DFT results

compound & case & theory & remark & binding energy Eb of the aluminum 2p3/2 level with respect to the vacuum level of the surface without adsorbates (calibrated to one measured line) [eV] \\
\hline
clean α-Al2O3(0001) surface & surface Al atom (bonded to 3 O, and to Co of the adsorbate; 0.4 Å above the adsorbate-free surface's top heavy atom) beside the adsorbed product of the step CCTBA → CO* + C11H10Co2O5* (CCTBA dissociates at its Co-C bond), coverage 0.73 × 10¹⁴ cm⁻² & r²SCAN ΔSCF on r²SCAN+rVV10 geometries & its lab check passed, but had no case like this; its calibration, in a metal, may not carry over; the product may have lower forms & 78.17 \\